DFT results

Within PBEsol+D3, a 2D form of Bi2InSbTe6 (remark: doubtful: it includes the strain energy of another functional's geometry) is found to have a ΔE_f of -0.09 eV per atom. Within GGA-PBE, Ru2CoPdSi8 [R-3m] is found to have a ΔE_f of -0.31 eV per atom. AgCoSbSn [Pmn21] was studied in r²SCAN (remark: doubtful: it includes the strain energy of another functional's geometry), where its ΔE_f equals 0.21 eV per atom. GaIn3NSb3 [Amm2] was studied in GGA-PBEsol, where its ΔE_f equals 0.09 eV per atom. YScAlN3 [Cmmm] was studied in PET-OMat-S (machine-learned potential), where its ΔE_f equals -1.43 eV per atom. Within rev-vdW-DF2, Mo2ReTe8Ti [P-6m2] is found to have a ΔE_f of -0.19 eV per atom. cubic HfO3Pb [Pm-3m] was studied in RPBE (remark: doubtful: it includes the strain energy of another functional's geometry), where its ΔE_f equals -2.37 eV per atom. Within rev-vdW-DF2, ordered MoS0.75Te1.25 [Cm] is found to have a ΔE_f of -0.47 eV per atom. O5TaV [Pm] was studied in LDA, where its ΔE_f equals -2.83 eV per atom. ClGe2N [Pmn21] was studied in LDA, where its ΔE_f equals -0.36 eV per atom. Within GGA-PBEsol, ScGaN2 [R-3m] is found to have a ΔE_f of -1.10 eV per atom. Within MACE-MPA-0+D3(BJ) (machine-learned potential), a sheet of As2O3 is found to have a ΔE_f of -1.25 eV per atom. Within LDA, Au2Ge2Te5 [P-3m1] (remark: doubtful: it includes the strain energy of another functional's geometry) is found to have a ΔE_f of -0.01 eV per atom. GePd2 [Pnma] was studied in GGA-PBE (remark: doubtful: it includes the strain energy of another functional's geometry), where its ΔE_f equals -0.50 eV per atom. Within MACE-MPA-0 (machine-learned potential), AsBGaSb [R3m] is found to have a ΔE_f of 0.20 eV per atom. Within MACE-MPA-0 (machine-learned potential), CdO2Sn [P4mm] (remark: doubtful: it includes the strain energy of another functional's geometry) is found to have a ΔE_f of -1.11 eV per atom. Zr2NTe [Pmm2] was studied in GGA-PBE, where its ΔE_f equals -0.82 eV per atom. Ge2VSbTe5 [P3m1] was studied in r²SCAN (remark: doubtful: it includes the strain energy of another functional's geometry), where its ΔE_f equals -0.14 eV per atom. Within AM05, Au3Ni3Sn2 [P-6m2] (remark: doubtful: it includes the strain energy of another functional's geometry) is found to have a ΔE_f of -0.03 eV per atom. Ag2CoCu [Pmm2] was studied in PET-OMat-S (machine-learned potential), where its ΔE_f equals 0.32 eV per atom. HLiNb2O6 [R3] was studied in r²SCAN, where its ΔE_f equals -2.37 eV per atom. Li2VCo3O8 [R3m] was studied in GGA-PBE, where its ΔE_f equals -1.57 eV per atom. As8Se9 [R-3m] was studied in revPBE+D3(BJ) (remark: doubtful: it includes the strain energy of another functional's geometry), where its ΔE_f equals -0.11 eV per atom. Within GGA-PBEsol, AgAl6AuHf4 [C2/m] is found to have a ΔE_f of -0.48 eV per atom.